Simulation summary

r2SCAN0 run on Al2 Ga1 Sb3 in Cm, ordered Cm structure finished: theoretical E_gap = 2.09 eV
PBE0 run on NaCl-type NaBr finished: theoretical lowest direct band-gap energy E_dir = 6.032 eV; vs experimental value: band gap 7.5 eV (rock-salt, approximate)